First-principles data

## CH3NC(CH3)NCH2 on Ru(10-15) with 3.0 preadsorbed O atoms per nm², slab area 1.35 × 10⁻¹⁴ cm² per cell
rev-vdW-DF2 results
adsorbate net charge from Bader charge analysis: -0.81 e
work-function difference between the surface with and without the adsorbate: -0.66 eV
ω_max of the adsorbate (harmonic): 3035 1/cm

## H_i in a-In-Si-Zn-O (In:Si:Zn = 3:1:2)
HSE06 (relaxed in HSE06) results
remark: a learned potential made the glass; not checked against measurements; the RPA puts such levels lower in energy; some of its traps are shallow in r2SCAN, and may ionise in a larger cell
SD of the (+1/-1) CTL over sites: 0.26 eV
site-to-site standard deviation of the +1/-1 thermodynamic transition level, allowing any energy-lowering hop in each charge state: 0.25 eV

## o-hafnium oxide (Pca2_1, no. 29), (H_i–La_Hf) defect complex, charge -2, C1 symmetry, local vibrational mode: the 2nd highest of 3
HSE06 at r2SCAN's lattice results
harmonic wavenumber: 1202 1/cm

## reaction Al(C2H5)(Cp)* → Al(Cp)* + C2H5* on Al-terminated Ni2Al3(10-11)
harmonic transition-state theory on r2SCAN+rVV10//rev-vdW-DF2 results
remark: the same calculation in rev-vdW-DF2 missed its lab check on barriers; an adsorbate's ring lies on the surface, and has nearly left its metal; the barrier may be far too high, as the path may not begin at the reactant's lowest pose
log10(k1/s⁻¹), forward step, T = 200 °C: 5.7
log10(k1/s⁻¹), forward step, T = 300 °C: 6.9
log10(k1/s⁻¹), forward step, T = 400 °C: 7.8

## F-substituted hydroxylated MgO(111) (13.1 bridging OH/nm² before substitution, 9.8 OH/nm² replaced), reaction OH(surface) + HF(g) → F(surface) + H2O(g), periodic surface cell, 0.92 nm² in area
r2SCAN+rVV10 results
remark: not checked against measurements
average reaction energy from zero to this coverage: -0.76 eV
average ΔE of reaction over the coverage range from 6.6 per nm² to the present coverage: -0.61 eV

## a single Ag adatom on Hf(0001)
DFT (PBEsol) results
remark: the same calculation in r2SCAN+rVV10 missed its lab check on barriers
adatom migration barrier for hopping in the most favourable direction: 0.110 eV

## Si0.5Ge0.5(100)-(2×1), with one H on each dimer atom, etch step (*Ge)(*Si)(*SiH)GeH + HCl(g) → (*Ge)(*SiH)GeHCl + *SiH (HCl breaking the Ge-Si back bond), at the Ge that starts bonded to H at 1.54, Si at 2.40, Si at 2.46 and Ge at 2.44 Å, whose 2.40 Å bond breaks, 1.22 nm² cell
r2SCAN+rVV10 results
remark: its k-points omit Γ, so the gap may be too wide; one random arrangement of the alloy
E_HOMO − E_vac of the slab before reaction: -5.06 eV
lowest unoccupied level of the slab relative to the vacuum level before reaction: -3.38 eV
highest occupied energy level of the slab relative to vacuum after the reaction step and removal of any gaseous product: -5.39 eV
lowest unoccupied eigenvalue of the reacted slab, referenced to the vacuum level, with no gas-phase products present: -3.63 eV

## antipolar o-Hf0.5Zr0.5O2 (Pbca) with 3.12% of cation sites occupied by Ge and 3.12% by Ce, relaxed lattice parameters and positions (zero stress), one Hf15Zr15GeCeO64 SQS, no configurational averaging
r2SCAN+rVV10 results
ECN of Ge: 5.7
average bond distance of Ge to its bonded neighbors: 1.956 angstrom
ECN of Hf: 6.8
average bond distance of Hf to its bonded neighbors: 2.135 angstrom
ECN of Zr: 6.8
average bond distance of Zr to its bonded neighbors: 2.148 angstrom